First-principles data

trigonal In3As2P (space group P3m1) / GFN1-xTB (tight binding) / B0 57 GPa
hexagonal HfVN2 (space group P-6m2) / DFT-PBE / B0 270 GPa